According to HISS, intermetallic CoCuIn [No. 107] has a stiffness matrix element C13 of 116.8 GPa, a stiffness matrix element C33 of 191.2 GPa, a stiffness matrix element C44 of 73.54 GPa, a Poisson's ratio (Hill) of 0.318, a longitudinal wave speed c_L in a polycrystal of 4.712 km/s and a transverse elastic wave velocity in the polycrystal of 2.436 km/s.
At the DFT (r2SCAN) level, MnFeSi2 (manganese iron silicide) [No. 123] shows a stiffness matrix element C13 of 180.9 GPa, a stiffness matrix element C33 of 437.4 GPa, a stiffness matrix element C44 of 141.8 GPa, a Poisson's ratio (Hill) of 0.281, a longitudinal wave speed c_L in a polycrystal of 8.164 km/s and a transverse elastic wave velocity in the polycrystal of 4.503 km/s.
At the DFT (r2SCAN) level, intermetallic AgCu2Al [No. 123] shows a stiffness matrix element C13 of 132.5 GPa, a stiffness matrix element C33 of 144.8 GPa, a stiffness matrix element C44 of 91.56 GPa, a Poisson's ratio (Hill) of 0.372, a longitudinal wave speed c_L in a polycrystal of 4.822 km/s and a transverse elastic wave velocity in the polycrystal of 2.176 km/s.
According to DFT (r2SCAN), SnHg2SiP4 [No. 82] has a stiffness matrix element C13 of 59.38 GPa, a stiffness matrix element C33 of 103.9 GPa, a stiffness matrix element C44 of 50.99 GPa, a Poisson's ratio (Hill) of 0.283, a longitudinal wave speed c_L in a polycrystal of 4.554 km/s and a transverse elastic wave velocity in the polycrystal of 2.506 km/s.
According to DFT (r2SCAN), AlGaInScSe6 [No. 146] has a stiffness matrix element C13 of 22.73 GPa, a stiffness matrix element C33 of 82.42 GPa, a stiffness matrix element C44 of 10.98 GPa, a Poisson's ratio (Hill) of 0.332, a longitudinal wave speed c_L in a polycrystal of 3.715 km/s and a transverse elastic wave velocity in the polycrystal of 1.863 km/s.
Measurements on Mn2N (orthorhombic, Pbcn) find an ordered moment of 1.6 μB (for Mn, 120 K). According to DFT (r2SCAN), Mn2N [P-31m] has a stiffness matrix element C13 of 135.6 GPa, a stiffness matrix element C33 of 380.8 GPa, a stiffness matrix element C44 of 125.4 GPa, a maximum site-projected spin moment of 2.512 Bohr magnetons, a Poisson's ratio (Hill) of 0.265 and a longitudinal wave speed c_L in a polycrystal of 7.345 km/s.
According to GAM, Zn2Be2STe3 [No. 160] has a stiffness matrix element C13 of 21.56 GPa, a stiffness matrix element C33 of 104.2 GPa, a stiffness matrix element C44 of 27.10 GPa, a Poisson's ratio (Hill) of 0.232, a longitudinal wave speed c_L in a polycrystal of 4.288 km/s and a transverse elastic wave velocity in the polycrystal of 2.532 km/s.
According to DFT (r2SCAN), RuPb2 [P4/mmm] has a stiffness matrix element C13 of 26.18 GPa, a stiffness matrix element C33 of 94.76 GPa, a stiffness matrix element C44 of 3.11 GPa and a Poisson's ratio (Hill) of 0.392.
According to rev-vdW-DF2, SiI3 [R-3] has a stiffness matrix element C13 of 2.59 GPa, a stiffness matrix element C33 of 17.98 GPa, a stiffness matrix element C44 of 3.75 GPa and a Poisson's ratio (Hill) of 0.228.
According to DFT (r2SCAN), Au2AlGaO4 (gold aluminum gallium oxide) [No. 166] has a stiffness matrix element C13 of 108.3 GPa, a stiffness matrix element C33 of 490.3 GPa, a stiffness matrix element C44 of 31.17 GPa, a Poisson's ratio (Hill) of 0.338, a longitudinal wave speed c_L in a polycrystal of 5.282 km/s and a transverse elastic wave velocity in the polycrystal of 2.614 km/s.
According to DFT (PBEsol), Ti3Pt2NiGe3 (titanium platinum nickel germanide) [No. 156] has a stiffness matrix element C13 of 106.8 GPa, a stiffness matrix element C33 of 283.2 GPa, a stiffness matrix element C44 of 65.42 GPa, a Poisson's ratio (Hill) of 0.314, a longitudinal wave speed c_L in a polycrystal of 5.304 km/s and a transverse elastic wave velocity in the polycrystal of 2.762 km/s.
At the DFT (r2SCAN) level, PtNi3 [I4/mmm] shows a stiffness matrix element C13 of 179.3 GPa, a stiffness matrix element C33 of 322.2 GPa, a stiffness matrix element C44 of 118.3 GPa, a maximum site-projected spin moment of 0.861 Bohr magnetons, a Poisson's ratio (Hill) of 0.317 and a longitudinal wave speed c_L in a polycrystal of 5.202 km/s.